Calculated properties

ordered Ge0.5Si0.5O2 in #9 | HSE06 (remark: doubtful: it includes the strain energy of another functional's geometry) | energy relative to the Cm ordering with 75% unlike pairs -3.678 meV per atom